First-principles data

According to RPBE//r2SCAN+rVV10, the reaction Sb2(g) → Sb2* (adsorption of a growth species) on clean β2(2×4)-reconstructed InAs(001) (periodic surface cell, 2.96 nm²) (remark: not checked against measurements) has an adsorption energy (negative values indicate binding) of -0.93 eV.